Simulation summary

When fluorite-type PtGa2 (Fm-3m, cubic) is calculated with r²SCAN, the main Raman peak position is 166 cm-1.

We ran HSE on AlOCl (Pmmn, orthorhombic) and found that its ion-clamped dielectric constant is 2.91, its RI is 1.71, its birefringence is 0.127, its sub-bandgap reflectance is 0.068 and its optical polarizability is 4.11 Å³ per formula unit.

We ran r²SCAN on AgGaSiS4 (I-4, tetragonal) and found that its Ag-projected mean phonon frequency is 73 cm-1, its Ga-projected mean phonon frequency is 179 cm-1, its Si-projected mean phonon frequency is 388 cm-1 and its S-projected mean phonon frequency is 264 cm-1.

We ran r2SCAN+U on the vanadium oxide VO (Pmmn, orthorhombic) (at 600 K) and found that its size of cubic forces relative to harmonic forces in per cent for classical thermal motion is 24, its percentage share of four-phonon interactions in the scattering of heat-conducting phonons is 12 and its coherence contribution to lattice thermal conductivity in percent is 1.

We ran r²SCAN on the tantalum nitride Ta2N (P-31m, trigonal) (at 600 K) and found that its size of cubic forces relative to harmonic forces in per cent for classical thermal motion is 17, its percentage share of four-phonon interactions in the scattering of heat-conducting phonons is 16 and its coherence contribution to lattice thermal conductivity in percent is 1.

We ran r²SCAN on the calcium bismuth oxide CaBiO3 (R3, rhombohedral) (remark: without LO-TO splitting) and found that its maximum zone-center phonon frequency (no LO-TO splitting) is 591 cm-1.

When electrons in indium vanadium oxide In3VO7 (Cmcm, orthorhombic) is calculated with HSE06 with spin–orbit coupling, the Seebeck coefficient S at T = 900 K and doping concentration 1e+18 cm⁻³ is -759 uV/K, the Seebeck coefficient S at T = 900 K and doping concentration 1e+19 cm⁻³ is -560 uV/K, the Seebeck coefficient S at T = 900 K and doping concentration 1e+20 cm⁻³ is -364 uV/K and the Seebeck coefficient S at T = 900 K and doping concentration 1e+21 cm⁻³ is -177 uV/K.

When CoSbS (Pbca, orthorhombic) is calculated with r²SCAN, the Co-projected mean phonon frequency is 237 cm-1, the Sb-projected mean phonon frequency is 152 cm-1 and the S-projected mean phonon frequency is 303 cm-1.

We ran r2SCAN+rVV10 on ordered In0.75Ga0.25Te (I-42m, tetragonal) (remark: has imaginary modes; without LO-TO splitting) and found that its maximum zone-center phonon frequency (no LO-TO splitting) is 208 cm-1.

We ran r2SCAN+rVV10 on C2H6ClCuSe (P21/c, monoclinic) and found that its rms vibrational amplitude of copper along a single axis at T = 0 K is 0.059 angstrom, its rms vibrational amplitude of carbon along a single axis at T = 0 K is 0.082 angstrom, its rms vibrational amplitude of hydrogen along a single axis at T = 0 K is 0.161 angstrom, its rms vibrational amplitude of selenium along a single axis at T = 0 K is 0.049 angstrom and its rms vibrational amplitude of chlorine along a single axis at T = 0 K is 0.068 angstrom.

We ran r2SCAN+U on the thallium cobalt fluoride TlCoF3 (Pm-3m, cubic) (at 300 K) and found that its size of cubic forces relative to harmonic forces in per cent for classical thermal motion is 22, its percentage share of four-phonon interactions in the scattering of heat-conducting phonons is 21 and its coherence contribution to lattice thermal conductivity in percent is 10.

We ran r²SCAN on HoOCl (P4/nmm, tetragonal) (at 600 K) and found that its cutoff frequency for 50% of the phonon heat transport is 93 cm-1 and its cutoff frequency for 90% of the phonon heat transport is 457 cm-1.

When Ba2Ta6O15(SeO3)2 (C2/m) is calculated with r²SCAN (remark: without LO-TO splitting), the maximum zone-center phonon frequency (no LO-TO splitting) is 1009 cm-1.

We ran r²SCAN on the calcium technetium oxide CaTcO3 (Pnma, orthorhombic) (at 600 K) and found that its phonon thermal conductivity (κph) is 4.5 W m-1 K-1, its lattice thermal conductivity κl in the absence of isotopic disorder is 4.5 W m-1 K-1, its lattice thermal conductivity of a polycrystal with 100 nm grains is 3.7 W m-1 K-1, its lattice component of thermal diffusivity is 1.3 mm²/s, its volumetric heat capacity at constant volume is 3.34 MJ/(m³ K) and its Cv-weighted anharmonic phonon linewidth as % of frequency is 3.5.

We ran r²SCAN on scheelite-type KReO4 (remark: without LO-TO splitting) and found that its maximum zone-center phonon frequency (no LO-TO splitting) is 998 cm-1.

When holes in bismuth gallium sulfide BiGaS3 (Ama2, orthorhombic) is calculated with r2SCAN with spin–orbit coupling, the Seebeck coefficient S at T = 300 K and doping concentration 1e+18 cm⁻³ is 620 uV/K, the Seebeck coefficient S at T = 300 K and doping concentration 1e+19 cm⁻³ is 423 uV/K, the Seebeck coefficient S at T = 300 K and doping concentration 1e+20 cm⁻³ is 235 uV/K and the Seebeck coefficient S at T = 300 K and doping concentration 1e+21 cm⁻³ is 79 uV/K.